DFT results

| Compound | Case | Method | Remark | Intensity-weighted ⟨ν̃_harm⟩ [cm⁻¹] |
|---|---|---|---|---|
| amorphous SiO2 with 4.1 OH per nm² | band of the rock of CH3 bonded to Si (mixed with the symmetric Si-O stretch of O bonded to two Si; the highest in wavenumber of 3 such; 2 modes per cell) at the reacting site after the step O-H* + O-SiMe2(NMe2)* → (O)2SiMe2* + HNMe2 (earlier: SiMe2(NMe2)2 binds at O-H and loses NMe2 as HNMe2), 1.5 nm² cell | r2SCAN+rVV10 | such values missed their lab check in r2SCAN+rVV10; one small patch, and a learned potential made the glass; the product may have lower forms | 876 |